At the DD-RSH-CAM level, C₇H₃ClN₂O₂ in P1̄ (biaxial ε∥ = +0.75%, (001) plane) shows a calculated Eg of 5.78 eV. At the SCAN level, La₂FeCoO₆ in R3̄ (under uniaxial strain of -0.75% in the [0001] direction) shows a magnetic moment per atom of 0.50 Bohr magnetons per atom. At the HSE06 level, NiVO₄ in Imma (biaxial ε∥ = -2.4%, (001) plane) shows a maximum local spin moment of 0.895 Bohr magnetons. According to SCAN, BaLa₂SnO₆ in R3̄ has a conduction-band effective mass of 0.52 m_0. At the PBEsol+DMFT level, chromium diarsenide (CrAs₂) in Pnn2 (at 7.5 GPa) shows a maximum long-time d-shell magnetic moment in the paramagnetic phase of 2.413 Bohr magnetons and a largest unscreened (instantaneous) d-shell local moment of 2.834 Bohr magnetons. According to r²SCAN, Fe₃Pt₂Pd₅ in P4/mmm has a calculated Eg of 0.00 eV. According to rev-vdW-DF2, La₂PbI₂ in R3̄m (biaxial ε∥ = +1%, (001) plane) has a directional harmonic mean hole mass ⟨1/mh*⟩⁻¹ of 0.611 m_0, a median optical transition energy of 1.249 eV, an E_strained − E_unstrained of 1.249 meV atom⁻¹ and a mean in-plane stress σ∥ (positive = tensile) of 0.508 GPa. According to PET-OMat-S (machine-learned potential), CaPt₄O₈ in R3̄m has an average volume per atom of 15.0 Å3/atom. According to PBEsol, Ru₂CuAl₆ in C2/c has a calculated Eg of 0.00 eV. At the r²SCAN level, YFeIn₅ in P4/mmm (remark: not the ground state) shows an average volume per atom of 22.9 Å3/atom. At the PBEsol level, Mo₂Si in P6̄2m shows an average volume per atom of 14.4 Å3/atom. At the r²SCAN level, Zr₃TaAu₈ in Immm shows a D_calc of 15.51 g/cm3, an average nearest-neighbor distance of 2.740 Å, a unit cell dimension a of 4.687 Å, a unit-cell parameter b of 8.136 Å, a cell length c of 11.40 Å and a ⟨d⟩ from the Zr site to its 14 NNs of 3.039 Å.